H interstitial near the Ge(001) interface with GeO2, 0.1 Å into the Ge from interface 2, bonded to 1 O at charge +1, bonded to 1 O at charge -1 / HSE06 (remark: one site in one model; the H stays a proton, with its electrons on the stack's own atoms; this method missed its lab check; includes rebonding) / mass-weighted atomic displacement on charge capture or emission, ΔQ (+1/-1): 14.7 amu^½ Å
substitutional Ir impurity at a lattice site 3.7 Å beneath the (100) surface of Rh / RPBE on rescaled rev-vdW-DF2 geometries (remark: the same calculation in rev-vdW-DF2 missed its lab check on pure metals) / substitutional energy of Ir at the Rh site (μ_Ir and μ_Rh from the pure solids): -0.06 eV
the transition state of the gas-phase abstraction Sc(acac)3 + OH → Sc(CH3C(O)CHC(CH2)O)(acac)2 + H2O, doublet path; acac: acetylacetonate / ωB97X-D3(BJ) / magnitude of the imaginary vibrational frequency: 1238 cm^-1 / net Hirshfeld charge on the first reactant moiety: 0.12 e / fragment spin population of reactant 1: 0.37
diamond cubic Si (Fd-3m), Se on Si's site next to interstitial O, charge +1, spin 1/2, about Cs symmetry, nucleus: Si with 4 Si at 2.35 to 2.36 Å, 5.83 Å from the atom with the most spin, mean of 2 alike / HSE06 (remark: probably depends on the cell's size; the isotropic part lacks core polarization) / ²⁹Si principal hyperfine coupling constant (smallest in magnitude): -17.8 MHz / median-magnitude eigenvalue of A(²⁹Si): -17.9 MHz / largest-magnitude principal component of A(²⁹Si): -19.6 MHz
surface reaction Si(CH3)(CHCH2)* → SiCHCH2* + CH3* on η2 CuAl(001) (Al/Cu termination, b < c < a setting) / harmonic transition-state theory on rev-vdW-DF2 (remark: this method missed its lab check on barriers) / base-10 logarithm of the forward reaction rate constant in s⁻¹ at 200 °C: 2.5 / base-10 logarithm of the forward reaction rate constant in s⁻¹ at 300 °C: 4.3 / base-10 logarithm of the forward reaction rate constant in s⁻¹ at 400 °C: 5.6 / log10 of the reverse rate constant in s⁻¹ at 300 °C, per site at unit coverages: 5.7
InP, P-on-In antisite next to P-site C, charge +1, C3v symmetry, local vibrational mode: the 8th highest of 8 found about its light atoms, 2-fold degenerate, in a phonon gap / r2SCAN (remark: its lab check passed, but had no case like this; further local modes may be missing) / harmonic frequency: 204 cm^-1 / vibrational frequency in the harmonic approximation with the defect's C labelled as ¹³C rather than ¹²C: 204 cm^-1
ferroelectric o-phase (Pca21) Hf0.5Zr0.5O2 (001) layer between two grounded Ti-terminated TiB2 (0001) contacts, 8 cation planes thick, ordered alloy, AlB2-type TiB2 strained to fit the film, abrupt single-domain model, polarization counted from cubic fluorite, polarized from bottom to top, with one O moved from the film's outermost layer into the electrode at the bottom interface, one per 79 Å², neutral cell / r2SCAN+rVV10 (remark: not checked against measurements) / relaxed vacancy–Zr nearest-neighbor distance: 2.08 Å / relaxed vacancy–Ti nearest-neighbor distance: 2.11 Å / relaxed vacancy–O nearest-neighbor distance: 2.62 Å / relaxed vacancy–B nearest-neighbor distance: 2.68 Å / shortest O–Ti separation of the relocated O after relaxation: 1.91 Å / shortest O–B separation of the relocated O after relaxation: 1.43 Å
gas-phase protolysis Ni(dmap)2 + CH3OH → Ni(CH3O)(dmap) + Hdmap, Hdmap: 1-dimethylamino-2-propanol, dmap: 1-dimethylamino-2-propoxide / transition-state theory with Eckart tunneling on ωB97M-V//ωB97X-D3(BJ) (ωB97X-V for some structures) (remark: this method missed its lab check on rates; in ωB97M-V at 300 °C it's limited by the products' separation, so only an upper bound; needs a change of spin, so may be far slower; another path, which needs no crossing of spins, may set the rate; overstated, as the saddle lies below the reactants) / log10 k (k in cm³ molecule⁻¹ s⁻¹, 100 °C, triplet path, high-pressure limit): -18.1 / log10 k (k in cm³ molecule⁻¹ s⁻¹, 200 °C, triplet path, high-pressure limit): -15.5 / log10 k (k in cm³ molecule⁻¹ s⁻¹, 300 °C, triplet path, high-pressure limit): -13.8 / log10 k (k in cm³ molecule⁻¹ s⁻¹, 400 °C, triplet path, high-pressure limit): -12.6
loss of one O atom from adsorbed OC(O)CC(O)O to the Ir(100) surface, leaving OC(O)CCO* and O* / r2SCAN+rVV10//rev-vdW-DF2 (remark: not checked against measurements) / reaction energy with each species adsorbed separately: 0.40 eV
reaction in water with HF and In(NH2)2(NH3)(NHIn(NH2)2(NH3)) as reactants and InF(NH2)2(NH3) and In(NH2)3(NH3) as products, un-ionized molecules at 1 M in pure water, without explicit solvation / r2SCAN-D4/SMD//B3LYP-D4 (remark: checked against only a few measurements; the continuum hydrates HF too weakly) / reaction free energy at 25 °C: -78.6 kJ/mol
amorphous indium gallium zinc oxide with an atomic ratio of In:Ga:Zn = 1:2:1, 18 In atoms, no defects, quench #6 / r2SCAN (remark: such values missed their lab check, which had only other elements; a learned potential made the glass) / mean absolute C_Q(¹¹⁵In) (all sites): 217 MHz / magnitude of the ¹¹⁵In quadrupole coupling constant C_Q averaged over the 8 atoms with 5 O nearest neighbors: 221 MHz / magnitude of the ¹¹⁵In quadrupole coupling constant C_Q averaged over the 9 atoms with 6 O nearest neighbors: 218 MHz
hydroxylated bixbyite In2O3(111), with 3.4 bridging OH per nm², reaction O-H* + InBr3 → O-InBr2* + HBr (first ligand exchange), 1.78 nm² cell / transition-state theory on ωB97M-V//r2SCAN+rVV10 (remark: r2SCAN+rVV10 missed its lab check on barriers; the products lie above the transition state; the saddle may be that of another motion) / log10 of the rate constant in s⁻¹ from the adsorbed state at 100 °C: -12.0 / log10 of the rate constant in s⁻¹ from the adsorbed state at 200 °C: -6.5 / log10 of the rate constant in s⁻¹ from the adsorbed state at 300 °C: -2.9 / log10 of the rate constant in s⁻¹ from the adsorbed state at 400 °C: -0.3
SiF4 adsorbed on bare Ti(0001), coverage 0.84 per nm², intact / r2SCAN+rVV10 (remark: the slab's magnetism is unchecked; the slab's magnetism is probably much exaggerated; at best metastable, as a reacted form is lower in r2SCAN+rVV10) / length of the shortest adsorbate-to-surface F-Ti bond: 2.07 Å / largest change in Si–F bond distance upon adsorption: 0.229 Å
4H-SiC, Si-site Ti next to C-site Cl, most favourable atomic arrangement for each defect charge / HSE06 (remark: not checked against measurements) / V_rel (q = +3, EF = VBM): 14.2 Å³ / trace of the relaxation volume tensor for q = +3, EF at the CBM: 15.3 Å³ / gradient of formation energy against tensile biaxial strain, (001) plane, charge +3, p-type limit (EF at VBM): -608 meV/% / first derivative of the defect formation energy with respect to tensile strain, [100] uniaxial stress, q = +3, Fermi level pinned at the top of the valence band: -241 meV/%
monolayer MoS2 decorated with F at 2.9 per nm², recoil ejection of MoF3S from the surface, one run with MoF3S recoiling as a unit at an initial 2.295 eV along the outward normal, bound to the surface by 1 Mo–S bond, its Mo starting 1.57 Å below the uppermost atom, 1.40 nm² supercell at 0 K / r2SCAN molecular dynamics / PE gain (t = 37.46 fs): 0.59 eV / PE gain (t = 83.23 fs): 1.32 eV / PE gain (t = 158.42 fs): 1.69 eV
initially bare rutile GeO2(110), after replacing 3.7 O per nm² by S, reaction O(surface) + 1/2 S2(g) → S(surface) + 1/2 O2(g), 1.07 nm² cell / rev-vdW-DF2//r2SCAN+rVV10 (remark: not checked against measurements; a rebuilt layer, which a real surface needn't reach; sensitive to the slab's thickness) / cumulative average reaction energy up to this coverage, starting from zero: 1.74 eV
(010) facet of YF3, reaction YI2* + F* + HI(g) → YI3* + HF(g) at a top Y atom (originally bonded to 8 F), surface area of 1.66 nm² per cell / RPBE//r2SCAN+rVV10 (remark: not checked against measurements) / ligand uptake energy (negative = exothermic): 0.63 eV
F in-diffusion saddle point for the Si termination of ZrSi2(021), axes c < a < b, the most weakly bound atom of an adsorbed layer of 4.9 F atoms/nm² (3 per cell), with the others left on the surface, between its most stable site on the surface and that up to 2.58 Å deep / rev-vdW-DF2 (remark: the saddle leads to a state with another adatom moved) / height of the fluorine atom over the uppermost atoms of the pristine surface: -1.92 Å / r(F–nearest Si): 1.73 Å / r(F–nearest Zr): 2.17 Å / minimum separation between this F and the remaining F adatoms: 3.70 Å / Bader charge on F: -0.96 e
amorphous ternary oxide containing indium and zinc in a mole ratio of 1 to 1, O atom (bonded to 2 In and 1 Zn; 1.53 Å from the defect) at interstitial H (charge +1; as a hydroxyl; nearest metals In at 2.6 Å, Zn at 2.6 Å, In at 2.6 Å, In at 2.7 Å and In at 3.2 Å) / r2SCAN (remark: such values missed their lab check; a learned potential made the glass) / ¹⁷O quadrupole coupling constant (C_Q): 2.86 MHz / ηQ: 0.10
one additional Ir atom in an amorphous borosilicate network with four B atoms per 15 Si atoms, total cell charge +1, mean over cells of the lowest-energy site / r2SCAN (remark: the glass is a bond-switching model) / Bader charge of Ir: 0.60 e / net spin moment: 0.0 μ_B
wurtzite GaN with 4.17% Mg and 2.08% Ta on the cation sublattice, unstressed, one Ga45Mg2TaN48 SQS, +P to −P along the lowest unconstrained path located, 48 f.u. switched / r2SCAN+rVV10 / average volume per cation in the transition-state structure: 23.42 Å³ / saddle-point c/a ratio: 1.645 / theoretical band-gap energy (at the transition state): 2.1 eV
InAl3P4 (P-43m, no. 215), Al-site Be, ordered phase of the alloy / r2SCAN / Q_Bader(Be), q = 0: 1.61 e / Q_Bader(Be), q = -1: 1.61 e
perovskite (CaTiO3)_8 containing 1 Ti-site In and 1 O-site F, minimum-energy configuration among those sampled, fully optimized, P1 symmetry, a ≤ b ≤ c in pseudocubic notation / r2SCAN+rVV10 (remark: not checked against measurements) / cell length a: 3.825 Å / b: 3.838 Å / lattice parameter c: 3.863 Å / Vf.u.: 56.68 Å³ / mean bridging-anion bond angle between neighbouring octahedra: 151.8 ° / largest cell-angle deviation Δθ_max from 90°: 1.3 °
amorphous indium gallium zinc oxide with an atomic ratio of In:Ga:Zn = 1:1:2, Ga atom (bonded to 4 O; 3.93 Å from the defect) at interstitial H (charge -1; as H on metal; nearest metals Ga at 1.6 Å, In at 2.2 Å, Zn at 2.6 Å, Zn at 2.7 Å and Ga at 3.6 Å) / LAK on r2SCAN geometries (remark: such values missed their lab check; a learned potential made the glass; usually not the lowest form at this charge; includes a lasting rearrangement of the glass; the sign means little, as η is near 1) / NQCC C_Q for Ga-71: 7.9 MHz